Calculated properties

## monoclinic HfO2 in P21/c, C on O's site next to Sn on Hf's site, charge +1, spin 1/2, on the O site with 3 Hf at a mean 2.08 Å, about C1 symmetry, nucleus: O with 2 Hf at 1.99 to 2.10 Å and 1 Sn at 2.06 Å, 2.8 Å from the atom with the most spin
r2SCAN on HSE06 geometries results
remark: this charge is never the stable one; in a test radical the isotropic part was over 25% off the all-electron value
isotropic ¹⁷O hyperfine coupling a: -8.04 MHz
axial ¹⁷O hyperfine coupling b (A∥ = a + 2b): -3.70 MHz